Crystal & Symmetry & System & Theory & Remark & Result \\
\hline
alpha-quartz SiO$_{2}$ & - & Hf$_{Si}$–Ge$_{Si}$ pair, charge -1, spin 1/2, about C1 symmetry, nucleus: O with 1 Si at 1.59 Å and 1 Ge at 1.81 Å, 1.81 Å from the atom with the most spin & HSE & a lower, rearranged state exists & p-orbital spin population in the atom's PAW sphere 0.032 electrons \\
HfO2 & Pca21 & C on O's site next to Ti on Hf's site, charge +1, spin 1/2, on the O site with 3 Hf at a mean 2.10 Å, about C1 symmetry, nucleus: Hf with 7 O at 2.09 to 2.27 Å, 3.11 Å from the atom with the most spin & PBEsol on HSE06 geometries & hardly checked against measurements for such a metal; this charge is never the stable one; the electron may be partly the host's own; the isotropic part lacks core polarization & Hf-177 isotropic HFCC 21.3 MHz; ¹⁷⁷Hf anisotropic hyperfine parameter b (A∥ = a + 2b) 1.71 MHz \\
wurtzite AlN & P6$_{3}$mc & P$_{N}$ defect, net spin 1 μB at charge +1 and 0 μB at charge 0 & DD-r2SCAN & - & offset ΔQ of the potential energy curve minima for charge states +1 and 0 1.55 amu^½ Å; largest shift in atomic position between the relaxed +1 and 0 charge states 0.23 Å \\
Hf1 O4 Si1 & I4$_{1}$/amd & H$_{i}$–Y$_{Hf}$ pair, charge +1, spin 1/2, about C1 symmetry, nucleus: Y with 8 O at 2.14 to 2.63 Å and 1 H at 2.62 Å, part of the defect, 2.63 Å from the atom with the most spin & r2SCAN on HSE06 geometries & - & atomic spin population (Voronoi partitioning) 0.001 electrons \\
Ta_3/β-Si$_{3}$N$_{4}$(10$\bar{1}$0), NH$_{2}$ density 4.5 nm⁻², NH density 4.5 nm⁻² & - & lowest flat-lying form & r2SCAN+rVV10 & the flat form isn't level & minimum Ta–Ta distance within the cluster 2.45 Å; nearest-neighbor distance to a surface N atom 2.18 Å; sum of the Bader charges of the cluster atoms 1.02 e; net spin magnetization of the cluster by Hirshfeld partitioning 0.8 μB; adhesion energy relative to the free cluster frozen in its supported geometry (positive = bound) 4.14 eV \\
SiH$_{2}$(NH$_{2}$)-SiH$_{3}$ dissolved in water & - & before any attack on the bond shown by the dash & B3LYP-D4/C-PCM & - & distance between the central Si and the leaving Si 2.358 Å \\
ScCp3 adsorbed on Al/Sc-terminated Al3Sc(111) precovered with 2.5 CH3CH(CH2)CH3 per nm² & - & 2.03 nm² cell & rev-vdW-DF2 & this method missed its lab check on clean surfaces & adsorbate binding energy (negative = attractive) -1.54 eV; ΔE$_{ads}$ relative to the clean surface (positive = weaker adsorption) -0.07 eV \\
C1 N1 Ti2 & I4$_{1}$/amd & Cl trapped at a vacancy of N & PBEsol on rescaled r2SCAN geometries & not checked against measurements; the lowest interstitial has a host atom off its site, which may take a high barrier to reach; in the undisturbed crystal it would dissolve less, bind to vacancies much more strongly and perhaps move faster; the small cell strains the interstitial, raising its energy & base-10 logarithm of the number of vacancies per host atom needed to bind half of the chlorine atoms at 100 °C -73.6; base-10 logarithm of the number of vacancies per host atom needed to bind half of the chlorine atoms at 400 °C -40.6; base-10 logarithm of the number of vacancies per host atom needed to bind half of the chlorine atoms at 800 °C -25.4 \\